Computed values

Task: estimate the DD-r2SCAN result for interstitial N in alpha-quartz SiO2 (P3221) (net spin 0 μB at charge -1 and 1 μB at charge -2, in a metastable form at charge -1) (remark: a lower electronic state was found; one charge is never the lowest (negative U); one vibration describes it poorly; the carrier changes its orbital on the way; such barriers missed their lab check, and real ones can be far lower).
Answer: height of the crossing point above the initial-state minimum in the configuration coordinate diagram, electron capture at q = -1 0.40 eV

Task: estimate the DD-r2SCAN result for the point defect Te_O in monoclinic hafnium dioxide (3-coordinate O site, mean O–Hf bond length 2.08 Å, spin-only moments 0 μB (charge +2) and 1 μB (charge +1)) (remark: it has rearranged away from the named sites; a lower electronic state was found; one charge is never the lowest (negative U); the host also self-traps holes; such barriers missed their lab check, and real ones can be far lower).
Answer: classical barrier for hole capture at charge state +1 (configuration-coordinate diagram) 0.83 eV and activation barrier for capture of a hole at charge +1, Marcus model 0.39 eV

Q: What does DD-r2SCAN give for the point defect W_Sn in cassiterite (tin(IV) oxide) (net spin moment: 0 μB for charge +2, 1 μB for charge +1) (remark: such barriers missed their lab check, and real ones can be far lower)?
A: The height of the crossing point above the initial-state minimum in the configuration coordinate diagram, electron capture at q = +2 is 0.10 eV, the electron capture barrier from Marcus theory (initial charge state +2) is 0.10 eV, the classical barrier for hole capture at charge state +1 (configuration-coordinate diagram) is 0.65 eV and the activation barrier for capture of a hole at charge +1, Marcus model is 0.60 eV.

Task: estimate the r²SCAN result for interstitial Si in zinc-blende SiGe (F-43m) (an ordered alloy, net spin 1 μB at charge +1 and 0 μB at charge 0) (remark: one charge is never the lowest (negative U); one vibration describes it poorly; the carrier changes its orbital on the way; one charge would lose its carrier to a band; such barriers missed their lab check, and real ones can be far lower).
Answer: classical barrier for hole capture at charge state 0 (configuration-coordinate diagram) 0.12 eV

Q: What does HSE06 give for the point defect Hg_Ga in beta-gallia (C2/m) (6-coordinate Ga site, mean Ga–O bond length 2.00 Å, spin-only moments 1 μB (charge 0) and 0 μB (charge -1)) (remark: the host also self-traps holes; from an extrapolated curve; such barriers missed their lab check, and real ones can be far lower)?
A: The classical barrier for hole capture at charge state -1 (configuration-coordinate diagram) is 0.17 eV.

Task: estimate the HISS result for the point defect V_O in monoclinic zirconium oxide (3-coordinate O site, mean O–Zr bond length 2.09 Å, spin-only moments 0 μB (charge +2) and 1 μB (charge +1)) (remark: the host also self-traps holes; such barriers missed their lab check, and real ones can be far lower).
Answer: classical barrier for hole capture at charge state +1 (configuration-coordinate diagram) 2.20 eV and activation barrier for capture of a hole at charge +1, Marcus model 1.93 eV

Q: What does DD-r2SCAN give for the point defect Mo_i in wurtzite gallium mononitride (net spin moment: 2 μB for charge +2, 1 μB for charge +1) (remark: from an extrapolated curve; such barriers missed their lab check, and real ones can be far lower)?
A: The height of the crossing point above the initial-state minimum in the configuration coordinate diagram, electron capture at q = +2 is 0.05 eV.

Q: What does HSE06 give for S on O's site in InGaZnO4 (P2/m) (with its cations ordered, on the O site with 2 Ga + 2 Zn neighbours at a mean 2.03 Å, net spin 0 μB at charge +2 and 1 μB at charge +1, in a metastable form at charge +2) (remark: one charge is never the lowest (negative U); a lower electronic state was found; one vibration describes it poorly; such barriers missed their lab check, and real ones can be far lower)?
A: The classical barrier for hole capture at charge state +1 (configuration-coordinate diagram) is 0.39 eV.

Q: What does r²SCAN give for the point defect P_Si in zircon-type hafnium(IV) silicate (net spin moment: 0 μB for charge -1, 1 μB for charge -2) (remark: it has rearranged away from the named sites; one charge is never the lowest (negative U); the carrier changes its orbital on the way; one charge would lose its carrier to a band; from an extrapolated curve; such barriers missed their lab check, and real ones can be far lower)?
A: The height of the crossing point above the initial-state minimum in the configuration coordinate diagram, electron capture at q = -1 is 0.71 eV, the electron capture barrier from Marcus theory (initial charge state -1) is 0.65 eV and the activation barrier for capture of a hole at charge -2, Marcus model is 1.82 eV.

Task: estimate the HISS result for the point defect P_Si in β-trisilicon tetranitride (net spin moment: 0 μB for charge +1, 1 μB for charge 0) (remark: one charge is never the lowest (negative U); from an extrapolated curve; such barriers missed their lab check, and real ones can be far lower).
Answer: height of the crossing point above the initial-state minimum in the configuration coordinate diagram, electron capture at q = +1 0.01 eV, electron capture barrier from Marcus theory (initial charge state +1) 0.04 eV and activation barrier for capture of a hole at charge 0, Marcus model 1.85 eV

Task: estimate the HSE06 result for the point defect Nb_Si in 4H-carborundum (at the k site of Si, total magnetic moment 0 μ_B for q = +1 and 1 μ_B for q = 0) (remark: from an extrapolated curve; such barriers missed their lab check, and real ones can be far lower).
Answer: height of the crossing point above the initial-state minimum in the configuration coordinate diagram, electron capture at q = +1 0.48 eV

Task: estimate the HISS result for interstitial Ir in zinc-blende GaAs (F-43m) (net spin 2 μB at charge +1 and 1 μB at charge 0, in a metastable form at charge +1) (remark: the spin is unsure; from an extrapolated curve; such barriers missed their lab check, and real ones can be far lower).
Answer: classical barrier for hole capture at charge state 0 (configuration-coordinate diagram) 0.03 eV

Task: estimate the r²SCAN result for Au on In's site in zinc-blende InP (F-43m) (net spin 3 μB at charge +1 and 2 μB at charge 0) (remark: the spin is unsure; a lower electronic state was found; one charge would lose its carrier to a band; from an extrapolated curve; such barriers missed their lab check, and real ones can be far lower).
Answer: height of the crossing point above the initial-state minimum in the configuration coordinate diagram, electron capture at q = +1 1.71 eV

Task: estimate the HISS result for Ir on Al's site in α-Al2O3 (R-3c) (net spin 1 μB at charge -3 and 0 μB at charge -4) (remark: one charge is never the lowest (negative U); an unsure charge correction; one vibration describes it poorly; such barriers missed their lab check, and real ones can be far lower).
Answer: height of the crossing point above the initial-state minimum in the configuration coordinate diagram, electron capture at q = -3 0.03 eV and electron capture barrier from Marcus theory (initial charge state -3) 0.00 eV

Q: What does HISS give for Pt on Si's site next to Zn on Si's site in diamond cubic Si (Fd-3m) (net spin 0 μB at charge 0 and 1 μB at charge -1) (remark: from an extrapolated curve; such barriers missed their lab check, and real ones can be far lower)?
A: The height of the crossing point above the initial-state minimum in the configuration coordinate diagram, electron capture at q = 0 is 0.07 eV.

Q: What does HSE06 give for the V_Al-Y_Al associate in 2H-aluminium nitride (overall spin moment 1 μB when the defect charge is -2, 0 μB when it is -3, metastable arrangement when it is -3) (remark: the carrier changes its orbital on the way; from an extrapolated curve; such barriers missed their lab check, and real ones can be far lower)?
A: The classical barrier for hole capture at charge state -3 (configuration-coordinate diagram) is 1.05 eV.

Task: estimate the HISS result for the point defect Ag_Ge in diamond-cubic germanium (Fd-3m) (net spin moment: 1 μB for charge 0, 2 μB for charge -1) (remark: the spin is unsure; from an extrapolated curve; such barriers missed their lab check, and real ones can be far lower).
Answer: classical barrier for hole capture at charge state -1 (configuration-coordinate diagram) 0.40 eV

Task: estimate the HISS result for a vacancy of Si in Si2N2O (Cmc21) (net spin 1 μB at charge -1 and 0 μB at charge -2, in a metastable form at charge -1) (remark: one charge is never the lowest (negative U); such barriers missed their lab check, and real ones can be far lower).
Answer: height of the crossing point above the initial-state minimum in the configuration coordinate diagram, electron capture at q = -1 2.43 eV, electron capture barrier from Marcus theory (initial charge state -1) 2.42 eV and activation barrier for capture of a hole at charge -2, Marcus model 0.53 eV

Task: estimate the DD-r2SCAN result for the point defect H_i in A-lanthanum(III) oxide (overall spin moment 1 μB when the defect charge is 0, 0 μB when it is -1, metastable arrangement when it is 0) (remark: one charge is never the lowest (negative U); such barriers missed their lab check, and real ones can be far lower).
Answer: height of the crossing point above the initial-state minimum in the configuration coordinate diagram, electron capture at q = 0 1.09 eV and electron capture barrier from Marcus theory (initial charge state 0) 1.25 eV

Task: estimate the r²SCAN result for W on Hf's site in HfZrO4 (Pc) (net spin 0 μB at charge +2 and 1 μB at charge +1) (remark: from an extrapolated curve; such barriers missed their lab check, and real ones can be far lower).
Answer: height of the crossing point above the initial-state minimum in the configuration coordinate diagram, electron capture at q = +2 0.47 eV